DFT results

an N dangling bond (backed by two Si) with added H near the interface of Si3N4 on the polar faces of Al0.25Ga0.75N, 3.4 Å into the amorphous Si3N4 from interface 2, the N face, (000-1), of Al0.25Ga0.75N against Si3N4; hybrid DFT (HSE06) (remark: one site in one model; a lower structure may be missing; not checked against measurements); H binding energy (positive if bound) relative to interstitial H 5.7 Å into amorphous Si3N4, Fermi level at mid-gap of Al0.25Ga0.75N: 1.69 eV